First-principles data

L12 MgAg3(111) surface (space group Pm-3m), film thickness 4.7 Å; DFT-PBEsol; density of states within about 0.2 eV of the Fermi level: 0.378 states/eV per atom